Calculated properties

An O–Ti defect pair (O_i–Ti_Hf) in m-hafnia (charge state -2, at the O site coordinated by 3 Hf at 2.04–2.14 Å) was studied in r²SCAN (remark: such values missed their lab check, which had only other elements; the frozen core may make Hf's shifts 10 to 20% too large), where its Hf 4f EB(defective) − EB(pristine) in the initial-state picture for an atom 1.5 Å from the defect centre equals -0.34 eV, its Hf 4f EB(defective) − EB(pristine) in the initial-state picture for an atom 2.3 Å from the defect centre equals -0.52 eV, its Hf 4f EB(defective) − EB(pristine) in the initial-state picture for an atom 2.4 Å from the defect centre equals -0.23 eV and its Hf 4f EB(defective) − EB(pristine) in the initial-state picture for an atom 4.5 Å from the defect centre equals -0.37 eV.

A vacancy–Y defect pair (VO–YHf) in ordered Hf0.5Zr0.5O2 in Pc (ferroelectric orthorhombic phase with alternating (001) planes of Hf and Zr, q = +1, at the O site neighboring 2 Hf at 2.04–2.13 Å and 1 Zr at 2.17 Å) was studied in r²SCAN (remark: such values missed their lab check, which had only other elements), where its Hf 4f EB(defective) − EB(pristine) in the initial-state picture for an atom 3.1 Å from the defect centre equals 0.09 eV, its Zr 3d EB(defective) − EB(pristine) in the initial-state picture for an atom 3.1 Å from the defect centre equals 0.17 eV, its Zr 3d EB(defective) − EB(pristine) in the initial-state picture for an atom 3.9 Å from the defect centre equals 0.31 eV and its Zr 3d EB(defective) − EB(pristine) in the initial-state picture for an atom 5.4 Å from the defect centre equals 0.41 eV.